Task: estimate the r²SCAN+rVV10 result for the reaction Mg-O + NH3 → Mg-NH2 + H-O of one molecule with one Mg-O bond in amorphous phase of MgSiO3 (at one 1.91 Å bond picked for a low transition state, with the attacked Mg bonded to 5 O, and the leaving O to 1 Si and 2 Mg at angles of 88° and 170° to the bond, at the transition state) (remark: a learned potential made the glass; other bonds change too; the attacked bond doesn't fully break).
Answer: Bader charge on Mg at the site of attack 1.71 e, Bader charge q(O) of the leaving atom -1.54 e, partial charge (Bader) on the molecule's N -1.56 e and net Bader charge on the transferring H 0.66 e

Q: What does r²SCAN+rVV10 give for the reaction Mg-O + NH3 → Mg-NH2 + H-O of one molecule with one Mg-O bond in amorphous phase of CaMgSi2O6 (at one 1.99 Å bond picked as typical, with the attacked Mg bonded to 5 O, and the leaving O to 1 Si, 1 Mg and 1 Ca at angles of 101° and 114° to the bond, with the molecule beside it, before it reacts) (remark: a learned potential made the glass; other bonds change too)?
A: The Bader charge on Mg at the site of attack is 1.69 e, the Bader charge q(O) of the leaving atom is -1.61 e, the partial charge (Bader) on the molecule's N is -1.25 e and the net Bader charge on the transferring H is 0.41 e.